Computed values

compound & space group & method & result \\
\hline
triclinic VN$_{3}$S$_{2}$Br$_{2}$ & P-1, triclinic & r²SCAN+rVV10 & elastic constant C$_{11}$ 45.1 GPa; elastic constant C$_{12}$ 8.5 GPa; elastic constant C$_{13}$ 13.0 GPa; elastic constant C$_{22}$ 23.4 GPa; elastic constant C$_{23}$ 13.5 GPa; elastic constant C$_{33}$ 28.8 GPa \\
La2WO6 & P21/c & r²SCAN & elastic constant C$_{46}$ 4.3 GPa \\
Ni2Zn & C2/m & r²SCAN & elastic constant C$_{46}$ -11.8 GPa \\
triclinic GaSeS & P1, triclinic & r²SCAN+rVV10 & elastic constant C$_{24}$ -5.0 GPa; elastic constant C$_{25}$ -1.3 GPa; elastic constant C$_{26}$ -6.1 GPa; elastic constant C$_{34}$ 2.9 GPa; elastic constant C$_{35}$ -16.9 GPa; elastic constant C$_{36}$ -0.2 GPa \\
Y8NiZn2 & C2/m & r²SCAN & elastic constant C$_{44}$ 36.7 GPa; elastic constant C$_{55}$ 8.3 GPa; elastic constant C$_{66}$ 38.0 GPa; elastic constant C$_{15}$ 1.0 GPa; elastic constant C$_{25}$ 0.9 GPa; elastic constant C$_{35}$ -7.5 GPa \\
hexagonal WMo$_{3}$Te$_{2}$Se$_{6}$ & P-6m2, hexagonal & r²SCAN+rVV10 & elastic constant C$_{11}$ 175 GPa; elastic constant C$_{12}$ 39.9 GPa; elastic constant C$_{13}$ 11.5 GPa; elastic constant C$_{33}$ 47.7 GPa; elastic constant C$_{44}$ 16.2 GPa \\
rhombohedral Sm$_{4}$Ge$_{3}$S$_{12}$ & R3c, rhombohedral & r²SCAN & elastic constant C$_{11}$ 70.5 GPa; elastic constant C$_{12}$ 56.1 GPa; elastic constant C$_{13}$ 39.7 GPa; elastic constant C$_{33}$ 105 GPa; elastic constant C$_{44}$ 22.3 GPa; elastic constant C$_{14}$ 6.8 GPa \\
monoclinic C$_{6}$H$_{6}$NO$_{6}$P & P2$_{1}$, monoclinic & r²SCAN+rVV10 & elastic constant C$_{46}$ -0.3 GPa \\